## triclinic C4 Nb7 Ta1 (space group P-1), two widely spaced dopants
DFT (r2SCAN) results
remark: doubtful: the cells may differ in a second way, such as a distortion that only some of them made, so their differences needn't come from the stated change
energy change ΔE on forming the pair from isolated defects: 0.000 eV

## Hf2ZrTi3N6 (space group Cm)
PET-MAD-S 1.6 (machine-learned potential) results
compression modulus: 228 GPa

## CaRuB (space group P4/nmm), (100) surface, 9.9 Å film
r²SCAN+SOC results
N(E) within ~0.2 eV of EF: 0.526 states/eV per atom

## monoclinic Al1 In2 Pt2 (space group Cm)
hybrid DFT (HSE06) results
N(E) within ~0.4 eV of EF: 0.184 states/eV per atom
energy relative to the composition-weighted average of Pt2In3 and Pt2Al3 in their P-3m1 forms: 83.75 meV per atom

## cubic P1 Pd2 (space group Fm-3m), Pd-site Pt, 1 of 16 replaced
DFT (PBEsol) results
substitutional energy: 0.15 eV

## cubic Au7 Rh1 (space group Fm-3m), Au-site Ga (next to 12 Au), 1 of 28 replaced
optB88-vdW results
remark: doubtful: it includes the strain energy of another functional's geometry
substitutional energy: -0.34 eV

## monoclinic Cs3 Pd2 Rb1 Se4 (space group Cm)
PBEsol+DMFT results
highest long-lived on-site d-electron moment in the paramagnetic (PM) phase: 0.000 μ_B
largest instantaneous d-shell magnetic moment: 0.770 μ_B

## rhombohedral Ba1 Cu2 Rh1(11-20) (space group R-3m), 6.4 Å slab
hybrid DFT (HSE06) results
computed VBM–CBM gap: 0.00 eV

## In3Al3N4P2 (space group P1), neutral Al vacancy (site 2 of 3), 24-atom cell
DFT-LDA results
remark: doubtful: the moment doesn't fit the electron count, so bands are partly filled on this k-mesh
total spin moment per cell: 0.892 μ_B
largest local magnetic moment (spin contribution): 0.459 μ_B

## D022 TaPd3, Pd-site Cd (site 2 of 2), 1 of 27 replaced
DFT (r2SCAN) results
N(E) within ~0.4 eV of EF: 0.396 states/eV per atom

## trigonal N6 Ti1 Zr5 (space group P-3m1), neutral N vacancy (site 1 of 3), 36-atom cell, μi = μi(pure element)
DFT (r2SCAN) results
formation enthalpy: 3.55 eV

## Au2In2SnBi (space group Cm)
OFR2 results
computed VBM–CBM gap: 0.00 eV

## Ruddlesden-Popper Ba2ZrO4 (space group I4/mmm), (100) surface, 4.2 Å film
hybrid DFT (HSE06) results
computed smallest direct gap: 3.863 eV

## Mg3Pb4S3Se4 (space group Cm), As substituting for Se (site 4 of 4), 1 in 12
hybrid DFT (HSE06) results
computed largest eigenvalue gap in the neighborhood of the Fermi level: 0.500 eV
computed HOMO-LUMO gap: 0.000 eV

## monoclinic Al4 Co3 Ni2 Ru3 (space group P2/m)
DFT (PBEsol) results
N(E) within ~0.4 eV of EF: 0.981 states/eV per atom
spin polarisation in the vicinity of the Fermi level: -7.10 %
Voigt–Reuss–Hill shear modulus: 109.6 GPa
aggregate Young's modulus Y (VRH): 281.5 GPa
largest local magnetic moment (spin contribution): 0.778 μ_B
Poisson's ratio (Voigt–Reuss–Hill average): 0.284

## monoclinic Ge3 Si1 (space group Pm), neutral Ge vacancy (site 3 of 12), 64-atom host supercell, Si-rich regime
DFT-LDA results
remark: doubtful: it includes the strain energy of another functional's geometry
formation enthalpy: 2.89 eV